Calculated properties

Calculations on InAl2As2P (P3m1, no. 156) with r2SCAN yield a formation enthalpy of -0.53 eV per atom. With OFR2, we obtain for Cd2Zn4Se3Te3 (P3m1, no. 156) a formation enthalpy of -0.56 eV per atom.